First-principles data

K2ClI (11-20) surface [R-3m], 11.4 Å slab
functional: SCAN
ionization potential: 5.6 eV

HgSnN2 (11-20) surface [P3m1], 7.1 Å slab
functional: DFT-PBEsol
ionization potential: 5.4 eV

B2CSe, sheet
functional: HSE06@PBE
remark: doubtful
ionization potential: 4.2 eV

B6C3SeS2, neutral selenium-on-sulfur antisite defect (Se_{S}) in a sheet, 36 atoms/cell
functional: DFT-PBEsol
remark: doubtful
ionization potential: 4.7 eV